Simulation summary

Q: What does PET-OMat-S (machine-learned potential) give for Ru₂CaC₂ (I4/mmm)?
A: The lowest zone-centre optic mode frequency (negative when imaginary) is 57.67 cm-1.

Task: estimate the PET-OMAD-S (machine-learned potential) result for SnRh₂Y (P6₃/mmc).
Answer: lowest zone-centre optic mode frequency (negative when imaginary) 62.95 cm-1

Q: What does DFT (PBEsol) give for IrV₁₁ (Immm)?
A: The lowest zone-centre optic mode frequency (negative when imaginary) is 143.6 cm-1.

Task: estimate the PET-OMat-S (machine-learned potential) result for Ni₄CaBaGe₂ (P6̄m2).
Answer: lowest zone-centre optic mode frequency (negative when imaginary) 40.87 cm-1

Task: estimate the SOGGA result for SrNaAs (F4̄3m).
Answer: lowest zone-centre optic mode frequency (negative when imaginary) 149.6 cm-1, direction-averaged optical dielectric constant 6.675, isotropically averaged refractive index n(λ → ∞) 2.583 and linear birefringence (e-ray index minus o-ray index) 0.000

Q: What does PET-MAD-S 1.6 (machine-learned potential) give for TaZrSi (P4/nmm)?
A: The lowest zone-centre optic mode frequency (negative when imaginary) is 126.5 cm-1.

Q: What does MACE-MPA-0 (machine-learned potential) give for ZrHfCSb (P3̄m1)?
A: The lowest zone-centre optic mode frequency (negative when imaginary) is 64.82 cm-1.

Task: estimate the DFT (PBEsol) result for ZnCsAs (P6̄m2).
Answer: lowest zone-centre optic mode frequency (negative when imaginary) 60.24 cm-1

Q: What does MACE-MPA-0 (machine-learned potential) give for ScAcTeO₆ (P312)?
A: The lowest zone-centre optic mode frequency (negative when imaginary) is 101.1 cm-1.

Q: What does DFT (PBEsol) give for Cu₇Ag₃ (P4mm)?
A: The lowest zone-centre optic mode frequency (negative when imaginary) is 51.38 cm-1.

Task: estimate the PET-OMAD-S (machine-learned potential) result for Mg2Ag3In (P-3m1).
Answer: lowest zone-centre optic mode frequency (negative when imaginary) 59.94 cm-1

Q: What does MACE-MPA-0 (machine-learned potential) give for Ni₂YSb₂ (P4/nmm)?
A: The lowest zone-centre optic mode frequency (negative when imaginary) is -57.13 cm-1.

Task: estimate the rVV10 result for NbAsSe5 (P21/m).
Answer: lowest zone-centre optic mode frequency (negative when imaginary) 45.66 cm-1

Task: estimate the DFT (PBEsol) result for Sn₂In₂Cu (C2/c).
Answer: lowest zone-centre optic mode frequency (negative when imaginary) 34.60 cm-1

Q: What does DFT (PBEsol) give for PtZrSi₂ (Cmcm)?
A: The lowest zone-centre optic mode frequency (negative when imaginary) is 86.07 cm-1.

Q: What does MACE-MPA-0 (machine-learned potential) give for InAuNi₂ (I4̄m2)?
A: The lowest zone-centre optic mode frequency (negative when imaginary) is 90.36 cm-1.